DFT results

## ThCr2Si2-type PuCo₂Si₂
r2SCAN meta-GGA results
opaque-surface solar absorptance α_sol: 45 %
daylight transmittance of a 10 nm film: 27 %
spectral extent of optical hyperbolicity: 0.00 eV
mean interband ε″ (800–2500 nm): 37

## infinite-layer LaNiO₂
r2SCAN+U results
opaque-surface solar absorptance α_sol: 78 %
daylight transmittance of a 10 nm film: 77 %
spectral extent of optical hyperbolicity: 0.00 eV
mean interband ε″ (800–2500 nm): 4.5

## BaNiHfS₃ [Cmcm]
r2SCAN meta-GGA results
opaque-surface solar absorptance α_sol: 65 %
daylight transmittance of a 10 nm film: 36 %
spectral extent of optical hyperbolicity: 0.00 eV
mean interband ε″ (800–2500 nm): 4.2

## ZrPdGe [Pnma]
r2SCAN meta-GGA results
opaque-surface solar absorptance α_sol: 46 %
daylight transmittance of a 10 nm film: 22 %
spectral extent of optical hyperbolicity: 0.00 eV
mean interband ε″ (800–2500 nm): 31

## LiGaGe [P6₃mc]
r2SCAN meta-GGA results
opaque-surface solar absorptance α_sol: 49 %
daylight transmittance of a 10 nm film: 13 %
spectral extent of optical hyperbolicity: 0.00 eV
mean interband ε″ (800–2500 nm): 4.4

## Cs₂BaOs₃O₁₂ [R3̄m]
r2SCAN meta-GGA results
opaque-surface solar absorptance α_sol: 74 %
daylight transmittance of a 10 nm film: 86 %
spectral extent of optical hyperbolicity: 0.63 eV
mean interband ε″ (800–2500 nm): 3.1

## LaPdScS₃ [P2₁/m]
r2SCAN meta-GGA results
opaque-surface solar absorptance α_sol: 70 %
daylight transmittance of a 10 nm film: 51 %
spectral extent of optical hyperbolicity: 0.00 eV
mean interband ε″ (800–2500 nm): 3.2

## Li₂Cu₂HfTe₄ [C2/m]
r2SCAN+rVV10 results
opaque-surface solar absorptance α_sol: 66 %
daylight transmittance of a 10 nm film: 42 %
spectral extent of optical hyperbolicity: 0.08 eV
mean interband ε″ (800–2500 nm): 3.1

## Sr₂SnN₂ [Cmce]
r2SCAN meta-GGA results
opaque-surface solar absorptance α_sol: 70 %
daylight transmittance of a 10 nm film: 70 %
spectral extent of optical hyperbolicity: 1.03 eV
mean interband ε″ (800–2500 nm): 1.9

## Tl₃SbO₇ [Cmcm]
r2SCAN meta-GGA results
opaque-surface solar absorptance α_sol: 80 %
daylight transmittance of a 10 nm film: 73 %
spectral extent of optical hyperbolicity: 0.00 eV
mean interband ε″ (800–2500 nm): 0.89

## YSc2GaC [P4/mmm]
r2SCAN meta-GGA results
opaque-surface solar absorptance α_sol: 53 %
daylight transmittance of a 10 nm film: 20 %
spectral extent of optical hyperbolicity: 0.00 eV
mean interband ε″ (800–2500 nm): 16

## SrP₃ [C2/m]
r2SCAN meta-GGA results
opaque-surface solar absorptance α_sol: 67 %
daylight transmittance of a 10 nm film: 48 %
spectral extent of optical hyperbolicity: 0.00 eV
mean interband ε″ (800–2500 nm): 1.3

## Ca3Ag3Sb2As [P-62m]
r2SCAN meta-GGA results
opaque-surface solar absorptance α_sol: 58 %
daylight transmittance of a 10 nm film: 26 %
spectral extent of optical hyperbolicity: 0.00 eV
mean interband ε″ (800–2500 nm): 4.0

## vanadium diarsenide [C2/m]
r2SCAN meta-GGA results
opaque-surface solar absorptance α_sol: 49 %
daylight transmittance of a 10 nm film: 16 %
spectral extent of optical hyperbolicity: 0.00 eV
mean interband ε″ (800–2500 nm): 19

## Ga₂BiAs [P4̄m2]
r2SCAN+rVV10 results
opaque-surface solar absorptance α_sol: 58 %
daylight transmittance of a 10 nm film: 33 %
spectral extent of optical hyperbolicity: 0.00 eV
mean interband ε″ (800–2500 nm): 7.9

## Pr₂BiN [P4/nmm]
r2SCAN+rVV10 results
opaque-surface solar absorptance α_sol: 62 %
daylight transmittance of a 10 nm film: 36 %
spectral extent of optical hyperbolicity: 0.00 eV
mean interband ε″ (800–2500 nm): 9.3

## Pr₂Mn₃Cu₉As₇ [P6̄]
r2SCAN meta-GGA results
opaque-surface solar absorptance α_sol: 49 %
daylight transmittance of a 10 nm film: 20 %
spectral extent of optical hyperbolicity: 0.00 eV
mean interband ε″ (800–2500 nm): 18

## Pr₂AuP₂O [C2/m]
r2SCAN meta-GGA results
opaque-surface solar absorptance α_sol: 63 %
daylight transmittance of a 10 nm film: 39 %
spectral extent of optical hyperbolicity: 0.00 eV
mean interband ε″ (800–2500 nm): 5.9

## LaAuTe [P4/nmm]
r2SCAN+rVV10 results
opaque-surface solar absorptance α_sol: 57 %
daylight transmittance of a 10 nm film: 27 %
spectral extent of optical hyperbolicity: 0.00 eV
mean interband ε″ (800–2500 nm): 6.6

## Na₂CoTe₂F [P3̄m1]
r2SCAN meta-GGA results
opaque-surface solar absorptance α_sol: 64 %
daylight transmittance of a 10 nm film: 46 %
spectral extent of optical hyperbolicity: 0.00 eV
mean interband ε″ (800–2500 nm): 6.4

## LiAg₃Cl₆ [Cmmm]
r2SCAN meta-GGA results
opaque-surface solar absorptance α_sol: 73 %
daylight transmittance of a 10 nm film: 83 %
spectral extent of optical hyperbolicity: 0.60 eV
mean interband ε″ (800–2500 nm): 11

## Sn₃AsSCl [P2₁/m]
r2SCAN+rVV10 results
opaque-surface solar absorptance α_sol: 52 %
daylight transmittance of a 10 nm film: 20 %
spectral extent of optical hyperbolicity: 0.00 eV
mean interband ε″ (800–2500 nm): 11

## SrZnSb₂ [Pnma]
r2SCAN+rVV10 results
opaque-surface solar absorptance α_sol: 54 %
daylight transmittance of a 10 nm film: 41 %
spectral extent of optical hyperbolicity: 0.00 eV
mean interband ε″ (800–2500 nm): 23

## half-Heusler HoPdBi
r2SCAN meta-GGA results
opaque-surface solar absorptance α_sol: 55 %
daylight transmittance of a 10 nm film: 23 %
mean interband ε″ (800–2500 nm): 8.7